First-principles data

According to TPSS, ZrTiTa2N4 (space group Pmm2) (under -1% of biaxial strain in the (001) plane (on the ordered crystal's own axes)) has an average DOS within approximately ±0.4 eV of the Fermi level of 0.356 states/eV per atom.